Computed values

At the HSE06 level, Co3Ge2Si2 [Cm] shows a calculated energy gap of 0.00 eV.